Formula, Space group, Functional, Atomic volume [Å3/atom]
Pb3Si13, R3m, PBEsol, 23.1
AlLi2, Cmcm, WC, 16.8